Computed values

Within HSE06 on r2SCAN geometries, an O atom (bonded to 2 Ga and 1 Zn; 2.75 Å from the defect) at an O vacancy holding two H (charge +2; as one H on metal and a hydroxyl; the missing O was bonded to 2 Ga and 1 Zn; nearest metals Ga at 1.8 Å, Zn at 2.0 Å, Ga at 2.7 Å, Zn at 3.1 Å and Zn at 3.6 Å) in reduced-density amorphous InGaZnO₄ (ρ = 5.24 g cm⁻³) (remark: such values missed their lab check; a learned potential made the glass) is found to have a C_Q (e²qQ/h) of ¹⁷O of -5.26 MHz.
the reaction cyclo[CH(SiI3)CHCHCHCH]* → cyclo[CH(SiI2)CHCHCHCH]* + I* on Si-terminated C49-TiSi2(021) (axes a < c < b) was studied in harmonic transition-state theory on r2SCAN+rVV10//rev-vdW-DF2 (remark: the same calculation in rev-vdW-DF2 missed its lab check on barriers), where its base-10 logarithm of the forward reaction rate constant in s⁻¹ at 200 °C equals 6.5, its base-10 logarithm of the forward reaction rate constant in s⁻¹ at 300 °C equals 7.6, its base-10 logarithm of the forward reaction rate constant in s⁻¹ at 400 °C equals 8.4, its log₁₀(k_−1/s⁻¹), reverse step, per site with θ = 1 for each reacting adsorbate, T = 300 °C equals -1.5 and its base-10 logarithm of the reactive sticking coefficient at 300 °C equals -0.1.